Calculated properties

DFT (r2SCAN) run on tantalum disilicide (P6222, hexagonal), additional atom of cadmium, kick-out configuration on an Si site finished: magnetic moment of Cd = 0 μB, relaxation volume = 26.3 Å³, shortest Cd-Si distance = 2.52 Å, shortest Cd-Ta distance = 2.72 Å